Calculated properties

[DFT (r2SCAN)] MgHfRh2 in Fm-3m: rms atomic displacement of magnesium per Cartesian direction at 0 K = 0.051 Å, rms atomic displacement of hafnium per Cartesian direction at 0 K = 0.029 Å, rms atomic displacement of rhodium per Cartesian direction at 0 K = 0.034 Å
[DFT (r2SCAN)] Ca2LaAgF8 in I4/mmm: rms atomic displacement of silver per Cartesian direction at 0 K = 0.044 Å, rms atomic displacement of calcium per Cartesian direction at 0 K = 0.048 Å, rms atomic displacement of lanthanum per Cartesian direction at 0 K = 0.034 Å, rms atomic displacement of fluorine per Cartesian direction at 0 K = 0.064 Å
[DFT (r2SCAN)] monoclinic CuF2: rms atomic displacement of copper per Cartesian direction at 0 K = 0.043 Å, rms atomic displacement of fluorine per Cartesian direction at 0 K = 0.064 Å
[DFT (r2SCAN)] K4P2S6·4H2O in P21/c: rms atomic displacement of potassium per Cartesian direction at 0 K = 0.069 Å, rms atomic displacement of hydrogen per Cartesian direction at 0 K = 0.150 Å, rms atomic displacement of phosphorus per Cartesian direction at 0 K = 0.051 Å, rms atomic displacement of oxygen per Cartesian direction at 0 K = 0.083 Å, rms atomic displacement of sulfur per Cartesian direction at 0 K = 0.063 Å
[r2SCAN+rVV10] stannite Cu2MnGeTe4: rms atomic displacement of copper per Cartesian direction at 0 K = 0.053 Å, rms atomic displacement of manganese per Cartesian direction at 0 K = 0.052 Å, rms atomic displacement of germanium per Cartesian direction at 0 K = 0.043 Å, rms atomic displacement of tellurium per Cartesian direction at 0 K = 0.040 Å
[DFT (r2SCAN)] Ho(SeO3)Cl in Pnma: rms atomic displacement of holmium per Cartesian direction at 0 K = 0.033 Å, rms atomic displacement of selenium per Cartesian direction at 0 K = 0.040 Å, rms atomic displacement of chlorine per Cartesian direction at 0 K = 0.065 Å, rms atomic displacement of oxygen per Cartesian direction at 0 K = 0.065 Å
[DFT (r2SCAN)] MgSeO4 in Pnma: rms atomic displacement of magnesium per Cartesian direction at 0 K = 0.056 Å, rms atomic displacement of selenium per Cartesian direction at 0 K = 0.035 Å, rms atomic displacement of oxygen per Cartesian direction at 0 K = 0.059 Å
[DFT (r2SCAN)] half-Heusler HfCoAs: rms atomic displacement of hafnium per Cartesian direction at 0 K = 0.028 Å, rms atomic displacement of cobalt per Cartesian direction at 0 K = 0.037 Å, rms atomic displacement of arsenic per Cartesian direction at 0 K = 0.035 Å